Ti(NMe2)4 adsorbed on bare β-Si3N4(0001), coverage 0.67 per nm², intact
functional: RPBE-D3//r²SCAN+rVV10
remark: not checked against measurements; the surface is metastable, as it has a lower form; at best metastable, as a reacted form is lower in r2SCAN+rVV10
adsorption energy (negative if bound): -5.01 eV